Relaxed structures from a DFT study of Ta substituting for Al at the Σ3 (111)[1-10] symmetric tilt grain boundary in CsCl-type RuAl

They can include metastable forms and reference structures, such as a clean host or a free molecule. Learned potentials proposed many of the starting structures, and made any amorphous part.

A bicrystal and its third vector (Al55Ru56Ta), relaxed in r2SCAN:
112
Lattice="8.4373 0 0 4.2186 7.3069 0 0 0.0002 25.0177" pbc="T T T"
Al 8.437 1.217 0.002
Al 6.327 4.872 0.002
Al 10.548 4.872 0.002
Ru 2.111 0.001 1.166
Ru 6.326 0.001 1.166
Ru 4.219 3.652 1.166
Ru 8.437 3.654 1.151
Al 2.103 2.44 1.956
Al 6.334 2.44 1.956
Al 4.219 6.09 1.962
Al 8.437 6.082 1.956
Ru 4.218 1.218 2.596
Ru 8.437 1.214 2.613
Ru 6.324 4.874 2.613
Ru 10.55 4.874 2.612
Al 8.438 3.654 3.743
Al 2.109 0 3.762
Al 6.329 0 3.762
Al 4.219 3.655 3.762
Ru 2.108 2.438 4.484
Ru 6.331 2.438 4.484
Ru 4.219 6.09 4.492
Ru 8.438 6.087 4.484
Al 4.219 1.219 5.313
Al 8.438 1.215 5.362
Al 6.325 4.874 5.362
Al 10.551 4.874 5.362
Ru 8.438 3.654 6.228
Ru 2.121 0.007 6.261
Ru 6.318 0.007 6.261
Ru 4.219 3.642 6.261
Al 2.1 2.443 7.109
Al 6.339 2.442 7.109
Al 4.22 6.09 7.116
Al 8.438 6.079 7.109
Ru 4.219 1.219 7.982
Ru 8.438 1.218 7.984
Ru 6.328 4.873 7.984
Ru 10.548 4.873 7.984
Al 8.438 3.655 8.721
Al 4.22 3.672 8.775
Al 6.314 7.299 8.775
Al 10.562 7.3 8.776
Ru 2.076 2.457 9.801
Ru 6.363 2.457 9.802
Ru 4.22 6.09 9.834
Ru 8.438 6.051 9.802
Ta 4.22 1.219 10.542
Al 8.439 1.214 10.533
Al 6.324 4.875 10.533
Al 10.552 4.875 10.533
Ru 4.22 3.689 11.395
Ru 8.439 3.655 11.36
Ru 6.3 7.291 11.394
Ru 10.577 7.291 11.395
Al 2.11 2.437 12.473
Al 6.329 2.437 12.473
Al 4.22 6.09 12.517
Al 8.438 6.09 12.472
Ru 2.109 0.001 13.723
Ru 6.328 0.001 13.723
Ru 4.218 3.654 13.723
Ru 8.437 3.655 13.695
Al 4.218 1.219 14.479
Al 8.437 1.218 14.491
Al 6.326 4.873 14.491
Al 10.547 4.873 14.491
Ru 2.107 2.438 15.119
Ru 6.329 2.438 15.119
Ru 4.218 6.09 15.143
Ru 8.437 6.088 15.119
Al 2.107 0 16.301
Al 6.329 0 16.301
Al 4.218 3.656 16.301
Al 8.437 3.654 16.287
Ru 4.218 1.219 17.012
Ru 8.437 1.222 17.019
Ru 6.33 4.871 17.019
Ru 10.544 4.871 17.019
Al 2.11 2.436 17.896
Al 6.327 2.436 17.896
Al 4.218 6.09 17.898
Al 8.437 6.091 17.896
Ru 2.109 0.001 18.78
Ru 6.327 0.001 18.78
Ru 4.218 3.654 18.78
Ru 8.437 3.654 18.774
Al 4.218 1.218 19.649
Al 8.437 1.219 19.654
Al 6.328 4.872 19.654
Al 10.546 4.872 19.654
Ru 2.109 2.436 20.531
Ru 6.328 2.436 20.531
Ru 4.218 6.09 20.532
Ru 8.437 6.09 20.531
Al 2.109 0 21.268
Al 6.328 0 21.268
Al 4.218 3.654 21.268
Al 8.437 3.654 21.26
Ru 4.218 1.218 22.401
Ru 8.437 1.22 22.413
Ru 6.329 4.871 22.413
Ru 10.545 4.871 22.413
Al 2.113 2.434 23.059
Al 6.324 2.434 23.059
Al 4.219 6.09 23.061
Al 8.437 6.094 23.059
Ru 2.108 0 23.864
Ru 6.329 0 23.864
Ru 4.219 3.655 23.864
Ru 8.437 3.654 23.85
Al 4.219 1.218 25.005

A bicrystal and its third vector (Al27Ru28Ta), relaxed in r2SCAN:
56
Lattice="4.2186 0 -0.0002 0 7.3069 0.0011 -0.0012 0.0036 25.0733" pbc="T T T"
Al 2.11 4.873 -0.001
Ru 0 3.656 1.149
Ru 2.109 0.006 1.163
Al 2.109 2.446 1.947
Al 0 6.088 1.953
Ru 0 1.219 2.6
Ru 2.109 4.88 2.613
Al 0 3.659 3.744
Al 2.109 0.004 3.759
Ru 2.109 2.443 4.473
Ru 0 6.091 4.48
Al 0 1.219 5.312
Al 2.109 4.879 5.356
Ru 0 3.647 6.241
Ru 2.109 0.016 6.267
Al 2.109 2.449 7.088
Al 0 6.085 7.096
Ru 0 1.222 7.974
Ru 2.109 4.878 7.972
Al 0 3.672 8.762
Al 2.109 7.293 8.804
Ru 2.109 2.474 9.73
Ru 0 6.063 9.778
Al 2.109 4.874 10.537
Ta 0 1.225 10.562
Ru 0 3.689 11.428
Ru 2.109 7.274 11.456
Al 2.109 2.448 12.476
Al 0 6.086 12.526
Ru -0.001 3.659 13.77
Ru 2.109 7.308 13.788
Al 0 1.22 14.527
Al 2.108 4.876 14.541
Ru 2.109 2.441 15.161
Ru -0.001 6.092 15.185
Al -0.001 3.661 16.348
Al 2.108 0.004 16.357
Ru -0.001 1.227 17.065
Ru 2.108 4.874 17.073
Al 2.108 2.44 17.946
Al -0.001 6.096 17.947
Ru 2.108 0.006 18.833
Ru -0.001 3.659 18.829
Al -0.001 1.224 19.702
Al 2.108 4.877 19.707
Ru 2.108 2.441 20.582
Ru -0.001 6.095 20.583
Al 2.108 0.005 21.321
Al -0.001 3.66 21.315
Ru -0.001 1.226 22.455
Ru 2.108 4.877 22.465
Al 2.108 2.439 23.112
Al 4.217 6.1 23.113
Ru 2.108 0.006 23.917
Ru 4.217 3.662 23.905
Al -0.001 1.224 25.06

A bicrystal and its third vector (Al13Ru14Ta), relaxed in r2SCAN:
28
Lattice="4.2186 0 -0.0001 2.1093 3.6535 -0.0004 -0.0006 -0.0021 25.1663" pbc="T T T"
Ru 2.107 0.001 1.146
Al 2.107 2.436 1.941
Ru 4.216 1.218 2.602
Al 2.107 0 3.745
Ru 2.107 2.435 4.464
Al 4.216 1.217 5.322
Ru 2.106 -0.001 6.252
Al 2.106 2.435 7.063
Ru 4.216 1.218 7.992
Al 2.107 0 8.789
Ru 2.107 2.436 9.71
Ta 4.216 1.218 10.593
Ru 2.107 0 11.507
Al 2.107 2.435 12.592
Ru 2.108 0.001 13.857
Al 4.218 1.219 14.613
Ru 2.109 2.437 15.256
Al 2.109 0.001 16.435
Ru 4.218 1.219 17.152
Al 2.109 2.437 18.028
Ru 2.109 0.002 18.914
Al 4.218 1.219 19.787
Ru 2.109 2.437 20.665
Al 2.109 0.001 21.401
Ru 4.218 1.218 22.542
Al 2.109 2.436 23.196
Ru 2.108 0 23.995
Al 4.217 1.218 25.15
